{"compound": "InGa₅P₃As₃", "space_group": "P3m1", "method": "MACE-MPA-0 (machine-learned potential)", "E_form [eV atom⁻¹]": -0.3}
{"compound": "Pb₄Sn₂S₃Se₃", "space_group": "C2/m", "method": "r²SCAN", "E_form [eV atom⁻¹]": -0.6}